Simulation summary

one Cl adatom on the Se-terminated face of free-standing Janus WSSe monolayer (2H phase) / rev-vdW-DF2 (remark: depends on the cell's size; its spin or shape changed in this method; such values missed their lab check) / (0/+) level relative to the valence band maximum: -0.33 eV / (0/+) level's depth below the conduction band minimum: 2.08 eV / absolute (+1/0) transition level (vacuum level = 0): -5.97 eV
rutile TiO2 [P42/mnm], Cu on Ti's site, net spin 4 μB at charge +1 and 3 μB at charge 0 / hybrid DFT (HSE06) (remark: the same atoms are lower as another defect; depends on the cell's size; the host itself traps this carrier about as well) / (0/+) level relative to the valence band maximum: 0.40 eV / (0/+) level's depth below the conduction band minimum: 3.02 eV